First-principles data

Q: What does r2SCAN give for YZrAu4Zn2 in P4/mmm?
A: The modulus of rigidity is 7.6 GPa, the Young's modulus is 22.2 GPa, the Poisson coefficient is 0.47, the density ρ is 12.3 g/cm³, the bulk modulus (K) is 120 GPa and the universal anisotropic index is 8.9.

Task: estimate the r2SCAN result for Zr6SnBi in Pm-3.
Answer: Bader partial charge averaged over Zr sites 0.54 e, Bader partial charge averaged over Sn sites -1.69 e and Bader partial charge averaged over Bi sites -1.55 e

Q: What does r2SCAN give for Ba2GaSn6 in Fm-3m?
A: The imaginary part of the interband dielectric function at 3 eV is 14 and the imaginary part of the interband dielectric function at 5 eV is 4.3.

Q: What does r2SCAN give for BaSr2Sn3O9 in C2?
A: The Bader partial charge averaged over Ba sites is 1.57 e, the Bader partial charge averaged over Sr sites is 1.63 e, the Bader partial charge averaged over Sn sites is 2.59 e and the Bader partial charge averaged over O sites is -1.40 e.

Q: What does r²SCAN+rVV10 give for NH4PH2Se2 in Cmme?
A: The enthalpy of formation is -0.27 eV/atom.

Task: estimate the r2SCAN result for Nb3Mn4B7 in Cmcm.
Answer: closest B–B contact distance 1.74 Å, nearest-neighbour Mn–B distance 2.11 Å and nearest-neighbour Nb–B distance 2.41 Å

Q: What does r2SCAN give for ZnIn2GaSn2 in Ibam?
A: The Bader partial charge averaged over Zn sites is 0.08 e, the Bader partial charge averaged over In sites is 0.23 e, the Bader partial charge averaged over Ga sites is -0.02 e and the Bader partial charge averaged over Sn sites is -0.27 e.

Task: estimate the r2SCAN result for ordered Mg0.8Zn0.2In in P4/mmm.
Answer: plasma energy ħω_p 8.11 eV, root-mean-square Fermi velocity 12.4 ×10⁵ m/s, ρ0λ product 9.81 ×10⁻¹⁶ Ω m², ħω_p,min 6.80 eV, maximum plasma energy ħω_p 8.69 eV and resistivity scaling figure of merit ρλ for the best axis 8.82 ×10⁻¹⁶ Ω m²

Task: estimate the r2SCAN result for TiRh3Al2 in P4/mmm.
Answer: plasma energy ħω_p 3.73 eV, root-mean-square Fermi velocity 3.37 ×10⁵ m/s, ρ0λ product 14.0 ×10⁻¹⁶ Ω m², ħω_p,min 2.60 eV, maximum plasma energy ħω_p 4.18 eV and resistivity scaling figure of merit ρλ for the best axis 10.7 ×10⁻¹⁶ Ω m²

Q: What does r2SCAN give for Bi2CuTiO6 in P21/c?
A: The net magnetization is 0.00 μB per atom.

Q: What does r2SCAN give for Ra2BiAmO6 in C2/m?
A: The net magnetization is 0.00 μB per atom.

Task: estimate the r2SCAN result for Au5CdAl2 in Immm.
Answer: imaginary part of the interband dielectric function at 3 eV 9.1 and imaginary part of the interband dielectric function at 5 eV 3.9

Q: What does r2SCAN give for SrAlVO5 in C2/c?
A: The effective mass of electrons at an angle of 11° to [101] is 2.6 m_e, the effective mass of electrons along the crystallographic b axis is 3.1 m_e and the effective mass of electrons at an angle of 12° to [10−1] is 3.9 m_e.

Task: estimate the r²SCAN+rVV10 result for CaLa2As3 in P-3m1.
Answer: occupied As 4p band center relative to the Fermi level -1.06 eV

Task: estimate the r²SCAN+rVV10 shifted to the HSE06 gap result for Rb2NaTlP2 in Ibam.
Answer: refractive index n (λ → ∞) 2.74, ε∞ 7.51, n at 589 nm 3.37, birefringence in the long-wavelength limit 0.214, double refraction for 589 nm light 0.420 and photon energy at which the direct absorption coefficient reaches 1 μm⁻¹ 1.51 eV

Q: What does r2SCAN give for CaAl2S4 (calcium thioaluminate) in Pnma?
A: The stiffness coefficient c44 is 27.7 GPa, the stiffness coefficient c55 is 27.1 GPa and the stiffness coefficient c66 is 25.3 GPa.

Q: What does r2SCAN give for ScCu4Si2 in R-3m?
A: The imaginary part of the interband dielectric function at 3 eV is 13 and the imaginary part of the interband dielectric function at 5 eV is 9.9.

Task: estimate the r²SCAN + spin-orbit coupling result for C4H8N2O3 in P2_1.
Answer: valence-band spin-splitting energy 0.00 meV and spin-orbit-induced spin splitting in the conduction band 0.00 meV

Task: estimate the r²SCAN+rVV10 result for Ba2CaPd3Bi4 in P-4m2.
Answer: reflectivity at 450 nm 39 %, reflectivity at 550 nm 33 %, reflectivity at 633 nm 35 % and reflectivity at 650 nm 35 %

Task: estimate the r2SCAN result for Sc4Zr2N3S3 in C2/c.
Answer: average Bader volume per Sc atom 9.7 Å³, average Bader volume per Zr atom 13.0 Å³, average Bader volume per N atom 14.4 Å³ and average Bader volume per S atom 22.0 Å³

Task: estimate the r²SCAN+U result for Fe2(SO4)3 (iron(III) sulphate) in R-3.
Answer: bulk modulus B 52 GPa

Q: What does r2SCAN give for PdCuSb2 in P-3m1?
A: The density of states at the Fermi level with spin-orbit coupling is 0.40 per eV per atom.

Task: estimate the r2SCAN result for Ru4Rh2Pt3 in C2/m.
Answer: volume per atom 14.1 Å³ per atom

Q: What does r2SCAN give for HfSi in Cmcm?
A: The bulk modulus B is 161 GPa.